Calculated properties

When (1-ethyl-1,4-cyclohexadiene)(ethylbenzene)ruthenium adsorbed on bare amorphous Al2O3 (1.11 nm² cell, gas at 10 Pa) is calculated with transition-state theory on rev-vdW-DF2//r²SCAN+rVV10 (remark: this method missed its lab check on desorption; crowded by its periodic images; includes a rearrangement of the surface; one patch of a glass that a learned potential made), the log10 of the equilibrium fractional coverage by the intact molecule at 250 °C, ignoring reactions is -0.2.
When tricarbonyl(trimethylenemethane)ruthenium adsorbed on a full inhibitor layer of phenol (bound by phenol → C6H5O* + ½ H2; 2.5 per nm²), less one molecule per cell, on pristine Ru(0001) (surface cell area 1.57 nm², p = 10 Pa) is calculated with transition-state theory on optB88-vdW//r²SCAN+rVV10 (remark: not checked against measurements; with estimated vibrations), the log10 of the equilibrium fractional coverage by the intact molecule at 250 °C, ignoring reactions is 0.0.
When H2O adsorbed on a full inhibitor layer of thiophene (bound by thiophene → C4H3S* + ½ H2; 4.7 per nm²) on pristine Cu(111) (surface cell area 1.48 nm², p = 10 Pa) is calculated with transition-state theory on optB88-vdW//r²SCAN+rVV10 (remark: r2SCAN+rVV10 missed its lab check on layers' densities and losses; includes a rearrangement of the surface; the reference surface relaxed to a lower form), the log10 of the equilibrium fractional coverage by the intact molecule at 250 °C, ignoring reactions is -8.6.
We ran transition-state theory on rev-vdW-DF2//r²SCAN+rVV10 on Mo(CO)6 adsorbed on a full inhibitor layer of methanesulfonic acid (bound by MeSO3H → CH3SO3* + ½ H2; 5.6 per nm²), less one molecule per cell, on bare TiN(100) (1.78 nm² cell, gas at 10 Pa) (remark: not checked against measurements; with estimated vibrations) and found that its log10 of the equilibrium fractional coverage by the intact molecule at 250 °C, ignoring reactions is -6.9.
We ran transition-state theory on rev-vdW-DF2//r²SCAN+rVV10 on bis(cyclopentadienyl)ruthenium adsorbed on dried non-crystalline SiO₂ featuring exposed, strained Si sites and free OH groups at an areal density of 1.4 nm⁻² (surface cell area 1.45 nm², p = 10 Pa) (remark: not checked against measurements; one patch of a glass that a learned potential made; the slab has a lower form) and found that its log10 of the equilibrium fractional coverage by the intact molecule at 250 °C, ignoring reactions is -6.2.
We ran transition-state theory on HSE06-D3(BJ)//r²SCAN+rVV10 on Mo(CO)6 adsorbed on bare a-HfO₂ (surface cell area 1.19 nm², p = 10 Pa) (remark: not checked against measurements; one patch of a glass that a learned potential made) and found that its log10 of the equilibrium fractional coverage by the intact molecule at 250 °C, ignoring reactions is -2.8.
We ran transition-state theory on optB88-vdW//r²SCAN+rVV10 on methoxo(methyl)bis(methylcyclopentadienyl)hafnium adsorbed on clean C54-TiSi₂(001) surface (surface cell area 1.57 nm², p = 10 Pa) (remark: not checked against measurements; a lower, reacted state exists; the slab has a lower form) and found that its log10 of the equilibrium fractional coverage by the intact molecule at 250 °C, ignoring reactions is -0.9.
When RuO4 adsorbed on Si(100)-2×1 fully covered by H–Si–Si–NH₂ dimers with the same orientation along the row (surface cell area 1.18 nm², p = 10 Pa) is calculated with transition-state theory on r²SCAN+rVV10 (remark: not checked against measurements; a lower, reacted state exists; an electron probably moves on adsorption), the log10 of the equilibrium fractional coverage by the intact molecule at 250 °C, ignoring reactions is -4.6.
When dimethylbis(methylcyclopentadienyl)hafnium adsorbed on a full inhibitor layer of acetic acid (bound by AcOH → C2H3O2* + ½ H2; 7.4 per nm²) on pristine W(110) (surface cell area 1.48 nm², p = 10 Pa) is calculated with transition-state theory on rev-vdW-DF2//r²SCAN+rVV10 (remark: not checked against measurements; its electronic state is in doubt; with estimated vibrations), the log10 of the equilibrium fractional coverage by the intact molecule at 250 °C, ignoring reactions is -11.6.
We ran transition-state theory on r²SCAN+rVV10 on tetrakis(dimethylamido)hafnium adsorbed on bare RuO2(110) (1.18 nm² cell, gas at 10 Pa) (remark: r2SCAN+rVV10's magnetism here may be an artefact) and found that its log10 of the equilibrium fractional coverage by the intact molecule at 250 °C, ignoring reactions is 0.0.
When bis(ethylcyclopentadienyl)ruthenium adsorbed on Si0.5Ge0.5(100), with OH on each dimer's Si and H on its Ge, on alternate sides of the row (1.22 nm² cell, gas at 10 Pa) is calculated with transition-state theory on optB88-vdW//r²SCAN+rVV10 (remark: not checked against measurements; one random arrangement of the alloy), the log10 of the equilibrium fractional coverage by the intact molecule at 250 °C, ignoring reactions is -3.4.
When H2 adsorbed on monoclinic ZrO₂(1̄11) terminated by 4.5 bridging OH per nm² and carrying the product of the step O-H* + MoOF₄ → O-MoOF₃* + HF (surface cell area 1.33 nm², p = 10 Pa) is calculated with transition-state theory on HSE06-D3(BJ)//r²SCAN+rVV10 (remark: not checked against measurements; includes a rearrangement of the surface), the log10 of the equilibrium fractional coverage by the intact molecule at 250 °C, ignoring reactions is -8.7.
We ran transition-state theory on r²SCAN+rVV10 on bis(cyclopentadienyl)ruthenium adsorbed on amorphous Si₂N₂O (1.7 NH₂/nm², 3.4 OH/nm², 3.4 NH/nm²) (surface cell area 1.18 nm², p = 10 Pa) (remark: not checked against measurements; one patch of a glass that a learned potential made; the slab has a lower form) and found that its log10 of the equilibrium fractional coverage by the intact molecule at 250 °C, ignoring reactions is -5.7.
When bis(ethylcyclopentadienyl)ruthenium adsorbed on a full inhibitor layer of butanethiol (bound by BuSH + OH* → C4H9S* + H2O; 5.8 per nm²) on hydroxylated hexagonal La₂O₃(0001) slab with a surface OH concentration of 10.0 nm⁻² (surface cell area 1.20 nm², p = 10 Pa) is calculated with transition-state theory on rev-vdW-DF2//r²SCAN+rVV10 (remark: not checked against measurements; crowded by its periodic images; the slab has a lower form; the surface has many forms, and lower ones may exist; with estimated vibrations), the log10 of the equilibrium fractional coverage by the intact molecule at 250 °C, ignoring reactions is -10.4.
We ran transition-state theory on optB88-vdW//r²SCAN+rVV10 on tetrakis(dimethylamido)hafnium adsorbed on a full inhibitor layer of (dimethylamino)trimethylsilane (bound by SiMe3(NMe2) → SiC4H12N* + CH3*; 1.1 per nm²) on bare WC(0001), ending in W (0.88 nm² cell, gas at 10 Pa) (remark: not checked against measurements; with estimated vibrations) and found that its log10 of the equilibrium fractional coverage by the intact molecule at 250 °C, ignoring reactions is -4.4.
When H2 adsorbed on β-Si3N4(0001) with 6.0 OH and 6.0 NH per nm², carrying the product of O-H* + Ru(dmpd)2 → O-Ru(dmpd)* + Hdmpd (surface cell area 1.50 nm², p = 10 Pa) is calculated with transition-state theory on rev-vdW-DF2//r²SCAN+rVV10 (remark: not checked against measurements; the precursor's own reaction is doubtful; the slab has a lower form), the log10 of the equilibrium fractional coverage by the intact molecule at 250 °C, ignoring reactions is -9.5.
When H2 adsorbed on amorphous WO₃ with 4.1 OH/nm² (native-oxide model for W) after O-H* + MoOCl₄ → O-MoOCl₃* + HCl (surface cell area 1.46 nm², p = 10 Pa) is calculated with transition-state theory on optB88-vdW//r²SCAN+rVV10 (remark: not checked against measurements; one patch of a glass that a learned potential made; the precursor's own reaction is doubtful; the reference surface relaxed to a lower form), the log10 of the equilibrium fractional coverage by the intact molecule at 250 °C, ignoring reactions is -7.2.
When H2O adsorbed on a full inhibitor layer of butylphosphonic acid (bound by BuPO3H2 → PC4H10O3* + H*; 2.8 per nm²) on wurtzite-type CoO(0001) surface with a bridging OH coverage of 5.7 nm⁻² (model of the native oxide of Co) (surface cell area 1.40 nm², p = 10 Pa) is calculated with transition-state theory on HSE06-D3(BJ)//r²SCAN+rVV10 (remark: r2SCAN+rVV10 missed its lab check on layers' densities and losses; includes a rearrangement of the surface), the log10 of the equilibrium fractional coverage by the intact molecule at 250 °C, ignoring reactions is -9.5.
When bis(ethylcyclopentadienyl)ruthenium adsorbed on a full inhibitor layer of butanethiol (bound by BuSH + OH* → C4H9S* + H2O; 5.5 per nm²) on hydroxylated wurtzite ZnO(0001) (5.6 bridging OH/nm²) (surface cell area 1.44 nm², p = 10 Pa) is calculated with transition-state theory on optB88-vdW//r²SCAN+rVV10 (remark: not checked against measurements; the polar slab has an unscreened field; with estimated vibrations), the log10 of the equilibrium fractional coverage by the intact molecule at 250 °C, ignoring reactions is -8.9.
We ran transition-state theory on rev-vdW-DF2//r²SCAN+rVV10 on (tert-butylimido)tris(dimethylamido)tantalum adsorbed on a full inhibitor layer of aniline (bound by aniline → C6H6N* + ½ H2; 2.6 per nm²), less one molecule per cell, on bare Mo(110) (1.54 nm² cell, gas at 10 Pa) (remark: not checked against measurements; its electronic state is in doubt; with estimated vibrations) and found that its log10 of the equilibrium fractional coverage by the intact molecule at 250 °C, ignoring reactions is -7.7.